DFT results

crystal	system	method	remark	E − E(N on surface) [eV]
interstitial N in the subsurface of Si-terminated IrSi(011)	axes b < a < c, weakest-bound atom of a 5.1 N atoms/nm² adlayer (4 per cell), rest left on the surface, most stable site within 2.15 Å below the surface	r2SCAN+rVV10 on rescaled rev-vdW-DF2 geometries	the same calculation in rev-vdW-DF2 missed its lab check on pure metals; the layer reconstructs the surface, and other reconstructions may be lower; a whole plane shifted sideways, so it may depend on the slab's size; metastable, as a structure with another adatom moved lies lower; reference state: metastable, as a structure with two adatoms bonded lies lower	1.09
N absorbed interstitially just under the (110) surface of W	6 N adatoms per cell (10.5 nm⁻²), the most weakly bound one moved to its preferred subsurface site no deeper than 2.15 Å while the rest remain adsorbed	RPBE on rescaled rev-vdW-DF2 geometries	the same calculation in rev-vdW-DF2 missed its lab check on pure metals	0.79